DFT results

Q: What does PBE+D3(BJ) give for a sheet of GeS2 (P42/nmc) (3 layers)?
A: The ionisation energy is 5.6 eV.

Task: estimate the DFT (PBE) result for the (11-20) surface of Y3C2I (P-3m1) (3.7 Å film).
Answer: ionisation energy 2.0 eV